N on O's site in amorphous In-Ga-Zn oxide (In:Ga:Zn = 1:1:4) (at an O site originally bonded to Zn at 1.99 Å, Zn at 2.03 Å, Zn at 2.04 Å, Zn at 2.09 Å, Fermi level at the conduction band minimum, against ½N2 and ½O2) was studied in HSE (remark: a learned potential made the glass; not checked against measurements, and a related check on crystals missed; one site in one model), where its formation energy (charge +1) equals 5.58 eV and its formation energy (charge -1) equals 3.58 eV. Within HSE, N on O's site in amorphous In-Ga-Zn oxide (In:Ga:Zn = 3:1:1) (at an O site originally bonded to Ga at 1.85 Å, Ga at 1.95 Å, In at 2.16 Å) (remark: a learned potential made the glass; not checked against measurements, and a related check on crystals missed; one site in one model) is found to have a reaction energy of filling the O vacancy (negative if favourable) (from ½N2, charge 0 when empty and -1 when filled, Fermi level at the conduction band minimum) of 0.99 eV and a reaction energy of filling the O vacancy (negative if favourable) (from ½N2, charge +2 when empty and -1 when filled, Fermi level at the conduction band minimum) of 3.39 eV. Within RPBE//rev-vdW-DF2, the dissociation of adsorbed RuH(PF$_{3}$)$_{4}$ into adsorbed RuH(PF$_{3}$)$_{3}$ and adsorbed PF$_{3}$ on the Ru/Si-terminated (110) surface of CsCl-type RuSi (remark: this method puts whole depositions too far uphill) is found to have a reaction energy (each species adsorbed separately) of -2.27 eV. HF-covered hydroxylated monoclinic HfO$_{2}$($\bar{1}$11) (terminal OH 2.3 nm⁻², bridging OH 2.3 nm⁻², HF 0.8 nm⁻²) (1.31 nm² surface cell) was studied in r²SCAN+rVV10 (remark: from a provisional projection), where its mean F-Hf ICOHP (added F bonded to 1 Hf) equals -6.30 eV and its mean F-Hf bond order ICOBI (added F bonded to 1 Hf) equals 0.73. Within LAK on r²SCAN geometries, an O atom (bonded to 1 In and 2 Ga; 3.64 Å from the defect) at an O vacancy holding two H (charge +2; as one H on metal and a hydroxyl; the missing O was bonded to 3 Zn; nearest metals Zn at 1.8 Å, Zn at 2.2 Å, Zn at 2.5 Å, Zn at 3.2 Å and In at 3.7 Å) in a-InGaZnO$_{4}$ model prepared by cooling at 270 K/ps (remark: such values missed their lab check; a learned potential made the glass) is found to have a quadrupole coupling C_Q of ¹⁷O of 4.22 MHz. Within r²SCAN on HSE06 geometries, Re$_{\mathrm{Si}}$ in Si (charge 0, spin 1/2, about D2d symmetry, nucleus: Si with 4 Si at 2.35 to 2.36 Å, 4.51 Å from the atom with the most spin, mean of 8 alike) (remark: a mean over unlike nuclei or directions; the isotropic part lacks core polarization) is found to have an isotropic ²⁹Si hyperfine coupling a of 1.21 MHz and an axial ²⁹Si hyperfine coupling b (A∥ = a + 2b) of -0.28 MHz. Within r²SCAN ΔSCF on r²SCAN+rVV10 geometries, a surface Si atom (bonded to 3 Co and Si, and to N of the adsorbate; 0.1 Å above the adsorbate-free surface's top heavy atom) beside reacted SiH2(NEt2)2 (split into C8H21N2Si (on Co and Si) and H (on Co)) on adsorbate-free (111) surface of CoSi$_{2}$ with Si/Co/Si as its top three atomic layers (0.91 nm⁻² coverage) (remark: its lab check passed, but had no case like this; other products may be lower) is found to have a core-level Si 2p3/2 binding energy (from the Fermi level, calibrated to one measured line) of 99.48 eV, a core-level Si 2p3/2 binding-energy shift (relative to the substrate's own line) of 0.09 eV, an initial-state part of the Si 2p3/2 shift (relative to the substrate's own line) of 0.17 eV and a final-state (screening) part of the Si 2p3/2 shift (relative to the substrate's own line) of -0.08 eV. a lone Cu adatom on the Si-alloyed Co(0001) surface, with Si in 25% of top-layer sites was studied in RPBE (remark: the added element's arrangement is assumed), where its distance to the nearest Co atom (at its lowest site) equals 2.45 Å, its height above the clean surface's outermost atom (at its lowest site) equals 1.94 Å, its Bader charge (at its lowest site) equals 0.03 e and its magnitude of its Hirshfeld spin moment (at its lowest site) equals 0.11 μB. Within ωB97X-D3(BJ), gaseous CH3CH2SSiH2CH2SiH2CH3 is found to have a dipole moment of 1.50 D. Within GGA-PBEsol, polar orthorhombic (Pca21) ZrO2 with uncompensated vacancies on 4.69% of the O sites (stress-free, Zr32O61 cell) (remark: not checked against measurements) is found to have a mean static permittivity (at fixed strain) of 26.2, a mean optical permittivity of 6.38, a static permittivity along the long axis a (at fixed strain) of 23.4, a static permittivity along b (at fixed strain) of 28.3 and a static permittivity along the polar axis c (at fixed strain) of 26.9. the unimolecular decomposition of CF$_{2}$Cl(g) to CFCl(g) and F(g) was studied in B2GP-PLYP-D3(BJ)//ωB97X-D3(BJ) (remark: not checked against measurements), where its bond dissociation energy at 0 K equals 4.01 eV. Within scalar-relativistic LDA, an isolated pair of neutral H atoms (lowest electronic state found, relative to the separate atoms) (remark: not checked against measurements) is found to have an interaction energy (0.25 Å apart) of 15.83 eV, an interaction energy (0.3 Å apart) of 8.509 eV, an interaction energy (0.35 Å apart) of 3.827 eV, an interaction energy (0.4 Å apart) of 0.738 eV, an interaction energy (0.45 Å apart) of -1.333 eV and an interaction energy (0.5 Å apart) of -2.726 eV. The initial uptake of tricarbonyl(trimethylenemethane)ruthenium after the inhibitor acetylacetone (enol) (100 Pa; a full layer wherever it stays) on bare W(110) versus amorphous SiO2 with 4.1 OH per nm² (precursor at 10 Pa) was studied in transition-state theory on r²SCAN+rVV10 (no better than guessing on published processes) (remark: this method missed its lab check on sticking probabilities; first steps on ideal surfaces, not a film's selectivity; one patch of a glass that a learned potential made; the reference surface relaxed to a lower form; the slab has a lower form; this approach missed its lab check on selectivity; uptake on W(110) is rough), where its log10 of the uptake rate on W(110) over that on SiO2 (150 °C) equals -23.9. Within RPBE//r²SCAN+rVV10, the reaction Si-H* + HfCl4 → Si-HfCl3* + HCl (ligand exchange on a hydrogen-ended surface) on H/Si$_{0.5}$Ge$_{0.5}$(100)-(2×1) with 1 H on every dimer atom (1.22 nm² surface cell) (remark: not checked against measurements; one random arrangement of the alloy) is found to have an adsorption energy before reaction (negative if bound) of 0.40 eV, a reaction energy (from the separated reactants to the separated products) of 1.77 eV, a reaction energy (from the separated reactants to the adsorbed products, before desorption) of 1.96 eV and a desorption energy of the gaseous product of -0.19 eV. A Cl atom (bonded to Hf; accepting 3 H bonds from O) of intact adsorbed HfCp2Cl2 on amorphous Al$_{2}$O$_{3}$ bearing 7.2 OH groups per square nanometer (0.90 nm⁻² coverage) was studied in r²SCAN+rVV10 (remark: one small patch, and a learned potential made the glass; the surface is metastable, as it has a lower form), where its bond length Cl-Hf equals 2.68 Å, its shortest hydrogen-bond length from H to its acceptor (accepted from O) equals 2.12 Å and its height above the adsorbate-free surface's top heavy atom equals -0.4 Å. Within ωB97M-V/SMD//B3LYP-D4, the aqueous cleavage of the In-P bond of In(OH)2(H2O)-PH2 (a cluster model of InP) by water (2 further explicit waters, in pure water, hydrolysis) (remark: this method missed its lab check; the metal has fewer neighbors than in many solids, so may react far more easily than its film; the metal may hold too few waters; ωB97M-V's barriers on metals are below measured ones) is found to have a gas-phase electronic part of the Gibbs energy barrier at 25 °C of 129.1 kJ/mol, a continuum solvation part of the Gibbs energy barrier at 25 °C of -20.8 kJ/mol, a zero-point part of the Gibbs energy barrier at 25 °C of -15.0 kJ/mol, a thermal enthalpy part of the Gibbs energy barrier at 25 °C of -1.5 kJ/mol and an entropic (-TΔS) part of the Gibbs energy barrier at 25 °C of 3.3 kJ/mol.